Simulation summary

According to DFT-HSE06, the V<sub>Bi</sub><sup>0</sup> defect in tetragonal La<sub>2</sub>Pd<sub>2</sub>Bi (P4/mbm, No. 127) (30-atom supercell) has a density of states within about 0.4 eV of the Fermi level of 0.492 states/eV per atom.
According to rMS-RPBEl, monoclinic Y<sub>3</sub>Ag<sub>3</sub>Ga<sub>8</sub> (C2/m, No. 12) has a density of states within about 0.4 eV of the Fermi level of 0.282 states/eV per atom.
At the DFT-PBEsol level, a neutral V-on-Au antisite in V2MoAu (P4/mmm) (32-atom cell) shows a density of states within about 0.4 eV of the Fermi level of 1.053 states/eV per atom.
According to DFT-PBEsol, triclinic GeSi<sub>2</sub>C<sub>2</sub>Sn (P1, No. 1) has a density of states within about 0.4 eV of the Fermi level of 0.150 states/eV per atom.
At the DFT-PBEsol level, BaYCu2Ge2 (P-3m1) shows a density of states within about 0.4 eV of the Fermi level of 0.410 states/eV per atom.
At the DFT (LDA) level, Cl substituting for Se (next to 4 Cr) in MgCr5Se8 (I-4m2) (1 in 16) shows a density of states within about 0.4 eV of the Fermi level of 0.296 states/eV per atom, a spin polarisation near the Fermi level of 96.32 %, a net spin moment of the cell of 33 μB and a largest spin moment on one atom of 3.838 μB.
At the DFT-r2SCAN level, tetragonal Rh<sub>5</sub>PdSe<sub>8</sub> (I-4m2, No. 119) shows a density of states within about 0.4 eV of the Fermi level of 0.514 states/eV per atom.
At the HISS level, the V<sub>Zn</sub><sup>0</sup> defect in rhombohedral SrCaNiZn (R3m, No. 160) (28-atom supercell) shows a density of states within about 0.4 eV of the Fermi level of 0.501 states/eV per atom.